Crystal	Symmetry	Case	Theory	Remark	Result
α-Al2O3	R-3c	C on Al's site next to interstitial H	PBE0	C_Al–H_i(+2) may not be converged	pair binding energy (energy cost of separating the pair) for C_Al[+1] + Hᵢ[+1] → (C_Al–Hᵢ)[+2] 1.15 eV
m-hafnia	-	Y substitutional on Hf next to a Sr substitutional on Hf	HSE	-	pair binding energy (energy cost of separating the pair) for Sr_Hf[-2] + Y_Hf[-1] → (Sr_Hf–Y_Hf)[-3] -0.35 eV
bixbyite indium(III) oxide	Ia-3	vacancy on the O sublattice next to a vacancy on the In sublattice	PBE0	the host may rearrange around v_In–v_O(+2)	pair binding energy (energy cost of separating the pair) for V_In[0] + V_O[+2] → (V_In–V_O)[+2] 1.34 eV
4H-silicon carbide	-	Ti substitutional on Si next to an As substitutional on Si	HSE	-	pair binding energy (energy cost of separating the pair) for As_Si[+1] + Ti_Si[0] → (As_Si–Ti_Si)[+1] -0.03 eV; pair binding energy (energy cost of separating the pair) for As_Si[+1] + Ti_Si[-1] → (As_Si–Ti_Si)[0] 0.50 eV
monoclinic HZO	Pc	Si substitutional on Hf next to a F substitutional on O, alloy with ordered site occupancy	HSE	some electrons of F_O–Si_Hf(-3) may be the host's own; some electrons of Si_Hf(-2) may be the host's own	pair binding energy (energy cost of separating the pair) for F_O[-1] + Si_Hf[-2] → (F_O–Si_Hf)[-3] 0.75 eV
monoclinic zirconium dioxide	P2₁/c	Ge substitutional on Zr next to a Cl substitutional on O	r²SCAN	-	pair binding energy (energy cost of separating the pair) for Cl_O[+1] + Ge_Zr[0] → (Cl_O–Ge_Zr)[+1] 1.19 eV; pair binding energy (energy cost of separating the pair) for Cl_O[+1] + Ge_Zr[-2] → (Cl_O–Ge_Zr)[-1] 1.08 eV
monoclinic gallium(III) oxide	-	Si substitutional on Ga next to a Mg substitutional on Ga	HSE	-	pair binding energy (energy cost of separating the pair) for Mg_Ga[0] + Si_Ga[+1] → (Mg_Ga–Si_Ga)[+1] 0.19 eV; pair binding energy (energy cost of separating the pair) for Mg_Ga[-1] + Si_Ga[+1] → (Mg_Ga–Si_Ga)[0] 0.50 eV
α-quartz SiO2	P3221	Ge on Si's site next to Sn on Si's site	HSE	-	pair binding energy (energy cost of separating the pair) for Fermi level at the valence band maximum -0.02 eV; pair binding energy (energy cost of separating the pair) for Fermi level in the middle of the gap -0.02 eV; pair binding energy (energy cost of separating the pair) for neutral defects -0.02 eV
wurtzite gallium nitride	-	H in an interstitial position next to a Mg substitutional on Ga	r²SCAN	-	pair binding energy (energy cost of separating the pair) for Mg_Ga[-1] + Hᵢ[+1] → (Mg_Ga–Hᵢ)[0] 1.02 eV
HfSiO4	I41/amd	Al on Si's site next to Si on Hf's site	HSE	Al_Si–Si_Hf can rearrange into a lower defect; the host may rearrange around Al_Si–Si_Hf(+2); the host may rearrange around Si_Hf(+2)	pair binding energy (energy cost of separating the pair) for Al_Si[0] + Si_Hf[+2] → (Al_Si–Si_Hf)[+2] 0.78 eV
zinc-blende gallium arsenide	F-43m	S substitutional on As next to a N substitutional on As	r²SCAN	-	pair binding energy (energy cost of separating the pair) for N_As[0] + S_As[+1] → (N_As–S_As)[+1] 0.00 eV
diamond cubic silicon	Fd-3m	N in an interstitial position next to a substitutional N dopant	HSE	-	pair binding energy (energy cost of separating the pair) for N_Si[0] + Nᵢ[0] → (N_Si–Nᵢ)[0] 2.30 eV